{"compound": "tetragonal BiCdO2I", "space_group": "P4mm", "system": "(1 0 1) facet", "method": "r2SCAN+D4", "surface energy σ [J/m2]": 0.51}
{"compound": "rhombohedral LiSrLa3ZnSb2O12", "space_group": "R3", "system": "(0001) facet", "method": "r2SCAN meta-GGA", "remark": "may be polar", "surface energy σ [J/m2]": 1.09}
{"compound": "rhombohedral Sr3PbGa2Ta2O12", "space_group": "R-3", "system": "(11-23) facet", "method": "r2SCAN meta-GGA", "remark": "perhaps lowered by a distortion", "surface energy σ [J/m2]": 1.30}
{"compound": "monoclinic TiGe3O8", "space_group": "C2/m", "system": "(0 0 1) facet", "method": "r2SCAN meta-GGA", "surface energy σ [J/m2]": 1.10}
{"compound": "antiperovskite Ca3PN", "space_group": "Pnma", "system": "(1 0 0) facet", "method": "r2SCAN meta-GGA", "surface energy σ [J/m2]": 0.88}
{"compound": "rhombohedral Sc5Te4Se4", "space_group": "R3m", "system": "(01-12) facet", "method": "r2SCAN+rVV10", "surface energy σ [J/m2]": 0.49}
{"compound": "monoclinic Zr8C5O4", "space_group": "C2/m", "system": "(2 0 -1) facet", "method": "r2SCAN meta-GGA", "surface energy σ [J/m2]": 1.20}
{"compound": "tetragonal FeIr8", "space_group": "I4/mmm", "system": "(1 0 0) facet", "method": "r2SCAN meta-GGA", "surface energy σ [J/m2]": 2.91}